Calculated properties

Ni3CoGe2Si2 (space group #6), +1.5% equibiaxial strain in (001); DFT-PBE; mean density of states in a window of roughly ±0.2 eV centred on EF: 0.296 states/eV per atom
Pd2Ge (space group #194), at a pressure of 3 GPa; DFT-PBE; mean density of states in a window of roughly ±0.2 eV centred on EF: 0.536 states/eV per atom
MoW6Ta (space group #10), +2% equibiaxial strain in (001); PBE+SOC; mean density of states in a window of roughly ±0.2 eV centred on EF: 0.436 states/eV per atom
WMoSi2C4 (space group P3m1); DFT (LDA); mean density of states in a window of roughly ±0.2 eV centred on EF: 0.387 states/eV per atom
SnTa (space group #164); DFT-PBE (remark: doubtful); mean density of states in a window of roughly ±0.2 eV centred on EF: 0.651 states/eV per atom
PtSSe (space group #12), -1.5% strain applied along the [001] axis; r2SCAN+rVV10 (remark: doubtful); mean density of states in a window of roughly ±0.2 eV centred on EF: 0.093 states/eV per atom
Zr2Ca2Se3Te3 (space group #38); DFT-PBEsol; mean density of states in a window of roughly ±0.2 eV centred on EF: 0.193 states/eV per atom
CrVS4 (space group #187); r2SCAN+rVV10; mean density of states in a window of roughly ±0.2 eV centred on EF: 0.355 states/eV per atom; spin polarization near the Fermi level: 55.30 %; largest atomic spin magnetic moment: 2.364 μ_B
TiMoN2 (space group P4/mmm); DFT (LDA); mean density of states in a window of roughly ±0.2 eV centred on EF: 0.603 states/eV per atom; average band velocity magnitude at EF: 5.375 10⁵ m/s
AlCo (space group #166), +1.5% strain applied along the [11-20] axis; LAK; mean density of states in a window of roughly ±0.2 eV centred on EF: 0.501 states/eV per atom; average band velocity magnitude at EF: 4.680 10⁵ m/s; spin polarization near the Fermi level: -43.15 %; largest atomic spin magnetic moment: 1.570 μ_B
TlInSe2 (space group #140), +1.5% equibiaxial strain in (001); LDA (VWN); mean density of states in a window of roughly ±0.2 eV centred on EF: 0.253 states/eV per atom
VTe2, nanosheet, in-plane εxx = εyy = +2%; DFT (LDA); mean density of states in a window of roughly ±0.2 eV centred on EF: 0.828 states/eV per atom; spin polarization near the Fermi level: -12.85 %; largest atomic spin magnetic moment: 0.260 μ_B; mean in-plane 2D stress (positive = tensile): 1.510 N/m